Ga3Zr in contact with a-HfO2 by r2SCAN (remark: a learned potential made the glass; this method failed a lab check: effective work function on HfO₂) -> effective work function 3.777 eV
largely disordered Pt3Lu in contact with a-HfO2, interfacial oxygen 2 nm⁻² by r2SCAN (remark: a learned potential made the glass; this method failed its lab check) -> effective work function 4.763 eV
largely disordered LaW in contact with a-Al2O3, interfacial oxygen 2 nm⁻² by r2SCAN (remark: a learned potential made the glass; this method failed its lab check) -> effective work function 3.065 eV
Ta3Mn in contact with a-SiO2 by r2SCAN (remark: a learned potential made the glass) -> effective work function 3.953 eV, electrode work function (WF) after interface cleavage 3.832 eV
Rh3Zn in contact with a-ZrO2 by r2SCAN (remark: a learned potential made the glass; this method failed a lab check: effective work function on HfO₂) -> effective work function 4.514 eV
crystalline CdRh in contact with a-HfO2 by r2SCAN (remark: a learned potential made the glass; this method failed its lab check) -> effective work function 4.640 eV
crystalline Ta3WC4 in contact with a-Al2O3, interfacial oxygen 4.5 nm⁻² by r2SCAN (remark: a learned potential made the glass; this method failed its lab check) -> effective work function 5.871 eV
largely disordered IrY in contact with a-HfO2 by r2SCAN (remark: a learned potential made the glass; this method failed its lab check) -> effective work function 3.614 eV
crystalline Nb3HfC4 in contact with a-Al2O3, interfacial oxygen 4.5 nm⁻² by r2SCAN (remark: a learned potential made the glass; this method failed its lab check) -> effective work function 4.134 eV
Lu3Nb in contact with a-HfO2 by r2SCAN (remark: a learned potential made the glass; this method failed a lab check: effective work function on HfO₂) -> effective work function 3.253 eV
crystalline TiZrC2 in contact with a-HfSiO4, interfacial oxygen 4.5 nm⁻² by r2SCAN (remark: a learned potential made the glass; this method failed its lab check) -> effective work function 3.963 eV
largely disordered LaSr on amorphous Al2O3 with 7 O/nm² between them by r2SCAN (remark: a learned potential made the glass; this method failed its lab check) -> effective work function 2.979 eV
CrMn in contact with a-Al2O3 by r2SCAN (remark: a learned potential made the glass; this method failed a lab check: effective work function on HfO₂) -> effective work function 4.012 eV
crystalline Mo3Nb on amorphous HfO2 with 4.5 O/nm² between them by r2SCAN (remark: a learned potential made the glass; this method failed its lab check) -> effective work function 4.171 eV
Mo3Ga in contact with a-HfO2 by r2SCAN (remark: a learned potential made the glass; this method failed a lab check: effective work function on HfO₂) -> effective work function 3.993 eV
crystalline Zr3Ti on amorphous HfO2 with 4.5 O/nm² between them by r2SCAN (remark: a learned potential made the glass; this method failed its lab check) -> effective work function 3.450 eV
crystalline Ti3HfN4 in contact with a-ZrO2 by r2SCAN (remark: a learned potential made the glass; this method failed its lab check) -> effective work function 3.684 eV
crystalline NbTiC2 in contact with a-Al2O3, interfacial oxygen 7 nm⁻² by r2SCAN (remark: a learned potential made the glass; this method failed its lab check) -> effective work function 4.372 eV
crystalline Ta3Ir in contact with a-Al2O3, interfacial oxygen 2 nm⁻² by r2SCAN (remark: a learned potential made the glass; this method failed its lab check) -> effective work function 4.164 eV
Ta3Ru in contact with a-ZrO2 by r2SCAN (remark: a learned potential made the glass; this method failed a lab check: effective work function on HfO₂) -> effective work function 4.004 eV
largely disordered PbZn on amorphous Al2O3 by r2SCAN (remark: a learned potential made the glass; this method failed its lab check) -> effective work function 3.926 eV
Ru3Mo in contact with a-ZrO2 by r2SCAN (remark: a learned potential made the glass; this method failed a lab check: effective work function on HfO₂) -> effective work function 4.377 eV
Ni3Cr in contact with a-HfO2 by r2SCAN (remark: a learned potential made the glass; this method failed a lab check: effective work function on HfO₂) -> effective work function 4.265 eV
CoTi in contact with a-ZrO2 by r2SCAN (remark: a learned potential made the glass; this method failed a lab check: effective work function on HfO₂) -> effective work function 3.864 eV
largely disordered BeNb in contact with a-HfSiO4, interfacial oxygen 2 nm⁻² by r2SCAN (remark: a learned potential made the glass; this method failed its lab check) -> effective work function 4.059 eV
largely disordered V3Lu on amorphous Al2O3 with 7 O/nm² between them by r2SCAN (remark: a learned potential made the glass; this method failed its lab check) -> effective work function 2.985 eV
Zn3Sn on amorphous ZrO2 by r2SCAN (remark: a learned potential made the glass; this method failed a lab check: effective work function on HfO₂) -> effective work function 4.134 eV
Pd3Sr in contact with a-SiO2 by r2SCAN (remark: a learned potential made the glass) -> effective work function 3.430 eV, electrode work function (WF) after interface cleavage 2.304 eV, unrelaxed Wad 1.171 J/m^2
largely disordered Sc3Nb in contact with a-ZrO2, interfacial oxygen 7 nm⁻² by r2SCAN (remark: a learned potential made the glass; this method failed its lab check) -> effective work function 3.354 eV
crystalline MoVN2 in contact with a-Al2O3 by r2SCAN (remark: a learned potential made the glass; this method failed its lab check) -> effective work function 3.831 eV
crystalline Ta3HfC4 on amorphous Al2O3 with 4.5 O/nm² between them by r2SCAN (remark: a learned potential made the glass; this method failed its lab check) -> effective work function 4.113 eV
Pt3Nb on amorphous HfO2 by r2SCAN (remark: a learned potential made the glass; this method failed a lab check: effective work function on HfO₂) -> effective work function 4.563 eV